{"compound": "Pt6Ni2Al", "system": "thin (001)-oriented layer, approximately 8 Å thick, indexed in the unit cell of the ordered structure", "method": "LDA", "total magnetic moment per atom [μB/atom]": 0.00}
{"compound": "orthorhombic Ca2Cu4AlGe3", "space_group": "C222, no. 21", "system": "Mn(Cu) (site 3 of 3), substituted fraction x = 1/12", "method": "r2SCAN", "remark": "doubtful", "net spin magnetization integrated over the cell [Bohr magnetons]": 3.827}
{"compound": "rhombohedral Rh2Cu2Zn3(0001) surface", "space_group": "R-3m, no. 166", "system": "12.0 Å slab", "method": "MS-PBEl", "remark": "doubtful: it includes the strain energy of another functional's geometry", "surface formation energy [J m-2]": 1.45}
{"compound": "tetragonal ScGeSe(100) surface", "space_group": "P4/nmm, no. 129", "system": "11.0 Å slab", "method": "HSE06", "WF [eV]": 4.32}
{"compound": "orthorhombic Ta3Ir2PdGaIn2", "space_group": "Amm2, no. 38", "method": "PBEsol", "average volume per atom [Å3/atom]": 16.4}
{"compound": "rhombohedral BaBiO3", "space_group": "R-3", "system": "(11-20) surface, 6.2 Å film", "method": "r²SCAN+rVV10", "surface formation energy [J m-2]": 0.87}
{"compound": "monoclinic TiIrZn2(001) surface", "space_group": "P2_1/m, no. 11", "system": "10.0 Å slab", "method": "r2SCAN", "WF [eV]": 4.53}
{"compound": "trigonal ZrSnPtSe6", "space_group": "P3m1, no. 156", "system": "Sb(Pt), substituted fraction x = 1/4", "method": "rev-vdW-DF2", "density of states within about 0.4 eV of the Fermi energy [states/eV per atom]": 0.274}